Calculated properties

alpha-Al2O3 in R-3c, Mg_Al–Cu_i center, charge +1, spin 1/2, about C1 symmetry, nucleus: Al with 6 O at 1.82 to 1.98 Å and 1 Cu at 2.26 Å, 2.26 Å from the atom with the most spin
functional: DD-PBE0 on HSE06 geometries
remark: the isotropic part lacks core polarization
²⁷Al Fermi contact coupling A_iso: -5.30 MHz
²⁷Al anisotropic hyperfine constant b (A∥ = a + 2b): 0.98 MHz

Au_5 cluster on TiN(111) with F at 100% of the next-layer N sites, minimum-energy configuration found, non-reacted with the surface
functional: r2SCAN+rVV10
remark: this method missed its lab check; a larger cell may hold a lower, longer shape; an idealized termination
E_form per atom (vs. bulk metal): 1.74 eV
energy released per atom on forming the adsorbed cluster from free gas-phase atoms (positive if exothermic): 2.08 eV

amorphous Ga-Zn-O with Ga:Zn = 1:5, Zn atom (bonded to 4 O; 3.06 Å from the defect) at interstitial H (charge +1; as a hydroxyl; nearest metals Zn at 2.3 Å, Zn at 2.3 Å, Zn at 2.5 Å, Zn at 2.6 Å and Zn at 2.6 Å)
functional: r²SCAN
remark: such values missed their lab check; a learned potential made the glass
⁶⁷Zn quadrupolar coupling constant C_Q: 15.8 MHz
electric-field-gradient (EFG) asymmetry η: 0.84

antiparallel bilayer of GaSe-type AlS on PtS2 midway between AbC AccA and AbC BaaB stacking, stacking listed bottom to top, anions in uppercase, layers strained to a common in-plane lattice constant
functional: rev-vdW-DF2
remark: not checked against measurements
energy relative to AbC AccA stacking: 18.52 meV per unit cell
vertical separation between the closest atomic planes of neighboring layers: 3.146 Å
Δφ (electrostatic potential in vacuum, above minus below): 185.6 mV

clean (001)-oriented C54 TiSi2 surface, C atom (bonded to N and 3 C; C-N 1.49 Å, C-C 1.53 to 1.54 Å) of intact adsorbed W(NtBu)2(NMe2)2, 0.64 nm⁻² coverage
functional: RPBE ΔSCF on r2SCAN+rVV10 geometries
remark: not checked against measurements; the thin slab distorts; the surface is metastable, as it has a lower form; partly dissociated, with a bond stretched by over 18%; a bond of the surface opens
core-level C 1s binding-energy shift (relative to C bonded to N and 3 C in gaseous W(NtBu)2(NMe2)2, after adding the adsorbate-free surface's work function): -1.64 eV

bilayer of GaSe-type Ga2SSe (Se-Ga-Ga-S from the bottom) on ZrS2 in AbC AbbA stacking, stacking listed bottom to top, anions in uppercase, layers strained to a common in-plane lattice constant
functional: HSE06 on r2SCAN+rVV10 geometries
remark: not checked against measurements
valence band maximum with respect to the top-side vacuum level, at 0.21 of the Γ→K distance: -6.547 eV
share of the VBM partial charge density in layer 1 from the bottom: 9 %
share of the VBM partial charge density in layer 2 from the bottom: 91 %
E_CBM(M) − E_vac (top side): -5.296 eV
contribution of layer 1 from the bottom to the conduction band minimum: 99 %
contribution of layer 2 from the bottom to the conduction band minimum: 1 %

initially clean (100) surface of NbN after 1.3 N per nm² have each been replaced by 3 F, 0.78 nm² surface cell
functional: RPBE//r2SCAN+rVV10
surface work function: 4.86 eV
ΔΦ relative to the unmodified surface: 1.86 eV

anatase TiO2 in I41/amd, vanadium (V, which isn't a vacancy) on Ti's site, charge -1, spin 1, about C2v symmetry, nucleus: O with 2 Ti at 1.85 to 1.93 Å and 1 V at 2.01 Å, 2.01 Å from the atom with the most spin, mean of 2 alike
functional: r2SCAN on HSE06 geometries
¹⁷O quadrupolar coupling constant C_Q: -0.96 MHz
spin density integrated over the atom's Voronoi cell: 0.026 electrons

near-interface V_As in a pseudomorphic In0.5Al0.5As/In0.5Ga0.5As(001) heterostructure, 9.5 Å from interface 2 on the In0.5Ga0.5As side, at a site with 2 Ga and 2 In nearest neighbours
functional: HISS
remark: one site in one model; the defect moves or rebonds away from this site; not converged with the cell's size; the same calculation in HSE06 missed its lab check
Hubbard U of the defect level, U_eff, with q = -2 as the middle charge state: -0.27 eV

HCO adsorbed on Mo(110) precovered with 1.1 PhMe per nm², surface cell area 1.75 nm²
functional: rev-vdW-DF2
remark: this method missed its lab check on clean surfaces; the clean surface's cell may differ in width
change in E_ads with respect to the pristine surface (positive = less strongly bound): -0.01 eV

TiC in Fm-3m, Na migration by the vacancy mechanism, on Ti's site, paired with a vacancy of Ti
functional: PBEsol on r2SCAN geometries
remark: the same calculation in r2SCAN missed its lab check; a lower path may be missing
Q at fixed vacancy concentration: 2.48 eV

amorphous-phase W60Si15C25, rapidly cooled from the liquid state
functional: GGA-PBEsol
remark: a learned potential made the glass
DOS at the Fermi level: 0.48 states/(eV atom)

gas-phase protolysis Co(tmeda)Cl2 + H2O2 → Co(tmeda)(OOH)Cl + HCl, tmeda: tetramethylethylenediamine
functional: ωB97X-D3(BJ)
298 K reaction entropy at 1 bar: -12.2 J/(mol K)
ZPE contribution to the enthalpy of reaction: -11.8 kJ mol⁻¹

reaction Ru(Me-amd)(CO)* → Ru(CO)* + Me-amd* on Ru(10-15) precovered with 11.8 O per nm², 1.35 nm² cell, Me-amd: N,N'-dimethylacetamidinate
functional: rev-vdW-DF2
remark: this method puts whole depositions too far uphill; the layer rearranges into a higher form than its reference, and a lower one may exist; the search may have missed a lower arrangement of the layer
surface reaction energy ΔE, each adsorbate in its own cell: -1.51 eV

the reaction SiHOC(CF3)(CHC(CF3)(O))* → hfac* + SiH* on Ir(100), hfac: hexafluoroacetylacetonate
functional: RPBE//rev-vdW-DF2
activation energy from the adsorbed reactant: 0.41 eV

gaseous CoCp(CO)(N2), name: carbonyl(cyclopentadienyl)(dinitrogen)cobalt
functional: binary-encounter-Bethe (BEB) theory on G0W0 levels//ωB97X-D3(BJ)
remark: not checked against measurements; a ground state's spin is unsure
σ_ion (total, electron impact, 8 eV): 0.182 Å²
σ_ion (total, electron impact, 10 eV): 0.806 Å²
σ_ion (total, electron impact, 12 eV): 1.70 Å²
σ_ion (total, electron impact, 15 eV): 3.30 Å²
σ_ion (total, electron impact, 20 eV): 7.23 Å²
σ_ion (total, electron impact, 30 eV): 13.8 Å²

alpha-GaN, Be_Ga–P_N center, charge +1, C1 symmetry, local vibrational mode: the highest of 8
functional: r²SCAN
mode kinetic energy fraction on the defect Be: 0.58
fraction of the mode's kinetic energy on an N atom 1.68 Å from the defect's Be (larger fraction of 2 such atoms): 0.18
KE(N)/KE(mode) for N at 1.68 Å from defect Be (lower ratio of 2 such atoms): 0.15
inclination to the c axis of the motion of the beryllium atom in the defect: 37 deg

reaction Ni(CH2CHCH2)(Cp)* → Ni(cyclo[CCHCHCHCH])(CH2CHCH2)* + H* on Ni-terminated δ-Ni2Si(100) (axes b < a < c) precovered with 3.8 Cl per nm², surface cell area 1.05 nm²
functional: harmonic transition-state theory on RPBE//rev-vdW-DF2
remark: the layer rearranges into a higher form than its reference, and a lower one may exist; may be too fast, as any rise to the separated fragments isn't counted
log10 of the probability of reaction per impinging gas molecule at 300 °C, provided the layer does not block it: -20.1

gaseous Ge(hmds)2, name: bis(bis(trimethylsilyl)amido)germanium
functional: ωB97X-D3(BJ)
germanium–nitrogen distance (centre to ligand): 1.864 Å
θ(N–Ge–N): 105 deg

TaN in P-62m, interstitial P, another low site, P takes a site of N and pushes that atom out, P next to 5 Ta and 3 N, host N displaced off the lattice sites, 0.19 Å from the nearest ideal N site
functional: PBEsol on rescaled r2SCAN geometries
remark: not checked against measurements; the small cell strains the interstitial, raising its energy
energy relative to r2SCAN's most stable site (P next to 5 N and 5 Ta, host N displaced off the lattice sites), without zero-point energy: 0.17 eV

Si2Cl6 on clean GaAs(110), coverage 0.74 per nm², reacted: split into Si2Cl5 (on As) and Cl (on Ga), 1 Si-Cl bond opened
functional: RPBE-D3//r2SCAN+rVV10
remark: the same calculation in r2SCAN+rVV10 missed its lab check; other products may be lower
reactive chemisorption energy, gas-phase reference (negative = exothermic): -1.26 eV

A-La2O3, vanadium dopant on a La site, spin-polarized, total moment 1 μB at charge state +1 and 2 μB at charge state 0
functional: r²SCAN
remark: the host also self-traps holes; such values missed their lab check
0 K emission peak width (FWHM) for capture of a VBM hole by the 0 charge state: 0.52 eV

(101)-oriented alpha-cristobalite SiO2 with a silanol number of 4.9 OH/nm2 (all single silanols), reaction O-SiH3* + tBuOH → O-SiH2(OtBu)* + H2 (co-reactant's ligand exchange; following O-H* + SiH3(NiPr2) → O-SiH3* + HNiPr2; the grafted Si is bonded to one O of the surface), 1.63 nm² supercell
functional: HSE06-D3(BJ)//r2SCAN+rVV10
theoretical thin-slab E_g including surface states prior to reaction: 7.51 eV
vacuum-referenced highest occupied level of the unreacted slab: -8.86 eV
vacuum-referenced LUMO level of the slab prior to the reaction: -1.35 eV
theoretical transition-state bandgap of the thin slab with surface states included: 5.84 eV
theoretical HOMO–LUMO gap of the thin slab after reaction (including surface states, any gaseous by-product removed): 6.90 eV
highest occupied level of the slab relative to the vacuum level after the reaction and removal of any gaseous product: -7.84 eV

neodymium-doped tetragonal HfO2 (space group P42/nmc) with Nd on 6.25% of its cation sites and compensating vacancies on 1.56% of its O sites, coherent with the (001) plane of the polar phase at 0% biaxial strain, in its own most stable orientation, one SQS supercell (Hf30Nd2O63)
functional: r2SCAN+rVV10
remark: not checked against measurements; the tetragonal cell is distorted, and is tetragonal only on average
mean optical dielectric constant: 4.72